Computed values

Crystal  Space group  Functional  B$_{0}$ [GPa]
C$_{3}$Hf$_{2}$Ti  P$\bar{3}$m1, #164  PET-MAD-S 1.6 (machine-learned potential)  222